Task: estimate the LC-ωPBE result for an intact Si-O bond near the interface of m-HfO2(001) on amorphous SiO2 (0.6 Å into the amorphous SiO2 from interface 1, total charge 0, reaction: Si-O + a free H atom → Si• + H-O) (remark: one path at one site in one model; the bonds that change differ from those named; not checked against measurements).
Answer: energy change of the reaction (products minus reactants) 0.41 eV

Task: estimate the r2SCAN+rVV10 result for an As–As bonded As dangling bond with two further Ga back-bonds, close to the Al2O3-on-As-terminated GaAs(001) interface (1.6 Å into the GaAs from interface 2, the lower As-terminated (001) face of GaAs against Al2O3, total charge 0, reaction: As-H + H2O → As-OH + H2) (remark: one path at one site in one model; an end point may not be fully relaxed; the path dips below its start; not checked against measurements).
Answer: energy change of the reaction (products minus reactants) 0.44 eV